Simulation summary

Compound  Case  Theory  Remark  Log10 of the reaction probability per collision from the gas (300 °C, if the layer doesn't block it)
N2H4(ads) → NH2NH(ads) + H(ads) on Ru(0001) at a CH2CHCHCH2 precoverage of 2.0 nm⁻²  1.02 nm² of surface per periodic cell  harmonic transition-state theory on r2SCAN+rVV10//rev-vdW-DF2  the same calculation in rev-vdW-DF2 missed its lab check on clean surfaces' barriers; any barrier to entering the layer is left out  0.0